Q: What does r2SCAN give for the Mg 2p XPS peak of normal spinel magnesium aluminium oxide (reference: magnesium, in space group 194)?
A: The electron binding energy with the valence band edge E_v taken as zero is 47.26 eV, the core-electron binding energy shift (ΔCEBE) is -2.24 eV, the initial-state component of the XPS chemical shift is -4.77 eV and the final-state contribution to the core-level shift is 2.53 eV.

Task: estimate the HSE06 + spin-orbit coupling result for hole carriers in monoclinic HgCd₂Te₃ (Cc, monoclinic).
Answer: S (600 K, doping 1e+18 cm⁻³) 543 uV/K, S (600 K, doping 1e+19 cm⁻³) 347 uV/K, S (600 K, doping 1e+20 cm⁻³) 166 uV/K and S (600 K, doping 1e+21 cm⁻³) 53 uV/K

Task: estimate the r2SCAN result for hexagonal Ca₃Ir(CN)₃ (P6₃/m, hexagonal) (300 K).
Answer: κ_ph 2.2 W m⁻¹ K⁻¹, isotopically pure lattice thermal conductivity 2.2 W m⁻¹ K⁻¹, phonon thermal conductivity κ_ph in grains of size 100 nm 1.7 W m⁻¹ K⁻¹, lattice thermal diffusivity 1.2 mm²/s, constant-volume volumetric heat capacity ρc_v 1.90 MJ/(m³ K) and heat-capacity-weighted relative anharmonic linewidth (% of phonon frequency) 3.5

Task: estimate the r2SCAN result for hexagonal ScTe (scandium monotelluride) (P6₃/mmc, hexagonal) (600 K).
Answer: ω at 50% κ_ph accumulation (100 nm grains) 64 cm-1 and ω at 90% κ_ph accumulation (100 nm grains) 108 cm-1

Q: What does r2SCAN give for wurtzite gallium monoarsenide (P6₃mc, hexagonal)?
A: The mean LO phonon frequency ω_LO is 36 meV.

Task: estimate the r²SCAN + spin-orbit coupling result for orthorhombic Ag₂TeS (Cmc2₁, orthorhombic) (remark: The undoped crystal's own electrons and holes change the coefficient by 10 μV/K or more up to 10²⁰ per cm³ at 300 K, up to 10²⁰ at 600 K and up to 10²¹ at 900 K, and the second set's often at heavier doping and lower temperature too. Those values, of which some even have their sign reversed, hang on the overlap, and on giving electrons and holes the same relaxation time. r2SCAN can close a real gap. HSE06 gives these bands no gap).
Answer: Seebeck coefficient at zero doping and T = 300 K -17 uV/K, Seebeck coefficient at zero doping and T = 600 K -30 uV/K and Seebeck coefficient at zero doping and T = 900 K -37 uV/K

Q: What does r2SCAN give for petedunnite (CaZnSi₂O₆) (600 K)?
A: The median mean free path of heat carriers is 4.3 nm, the median group velocity of heat-carrying phonons is 3.5 km s⁻¹ and the median lifetime of the phonons responsible for heat conduction is 1.4 ps.

Q: What does r2SCAN give for cubic TmPtSb (F4̄3m, cubic) (300 K)?
A: The median mean free path of heat carriers is 27 nm, the median group velocity of heat-carrying phonons is 1.8 km s⁻¹ and the median lifetime of the phonons responsible for heat conduction is 16 ps.